DFT results

* orthorhombic SrPt2Ga5 (space group Immm): r2SCAN meta-GGA perceptual lightness L* 84, CIELAB red-green coordinate a* 1, b* (CIELAB color) 4, metric chroma C*ab 4
* tetragonal Cs2KReO4 (space group I-4): r2SCAN meta-GGA electron effective mass m* 1.30 m₀
* VCr3Mn4 (space group Pmmm): r2SCAN meta-GGA perceptual lightness L* 72, CIELAB red-green coordinate a* -1, b* (CIELAB color) 1, metric chroma C*ab 1
* tetragonal ZrPd5Al (space group P4/mmm): r2SCAN meta-GGA average QTAIM charge of Zr 1.81 e, average QTAIM charge of Pd -0.76 e, average QTAIM charge of Al 1.97 e
* monoclinic CuGa5S8 (space group C2): r2SCAN meta-GGA elastic stiffness C46 0.2 GPa
* rhombohedral Ca3Au4 (space group R-3): r2SCAN meta-GGA real part of the relative permittivity at 633 nm -5.4, absorptive part ε2 of the complex permittivity for 633 nm light 16
* orthorhombic BaAg4Ge2 (space group Cmmm): r2SCAN meta-GGA main component Vzz of the EFG tensor at Ba 2.68 ×10²¹ V/m², asymmetry parameter η of the Ba EFG tensor 0.17, absolute value of eQV_zz/h at the barium nucleus 15.3 MHz, highest NQR transition frequency for Ba 7.69 MHz, main component Vzz of the EFG tensor at Ge 9.05 ×10²¹ V/m², asymmetry parameter η of the Ge EFG tensor 0.03
* hexagonal Cs6CrAs4 (space group P6_3mc): r2SCAN+rVV10 volume 39.9 Å³ per atom
* trigonal CsLaFeZr6Cl18 (space group P-31c): r2SCAN+rVV10 absolute value of eQV_zz/h at the zirconium nucleus 35.7 MHz, highest NQR transition frequency for Zr 10.7 MHz
* cubic Mo3Sb7 (space group Im-3m): r2SCAN meta-GGA average QTAIM charge of Mo 0.32 e, average QTAIM charge of Sb -0.14 e
* tetragonal LaCeO2Cl2 (space group P4mm): r2SCAN+U distance between the nearest cerium and oxygen atoms 2.37 Å, distance between the nearest lanthanum and oxygen atoms 2.39 Å, distance between the nearest lanthanum and chlorine atoms 3.16 Å, distance between the nearest cerium and chlorine atoms 3.17 Å
* tetragonal Sr2Pt3AgAs4 (space group P-4m2): r2SCAN meta-GGA product of resistivity and electron mean free path along the least favourable axis 46.5 ×10⁻¹⁶ Ω m²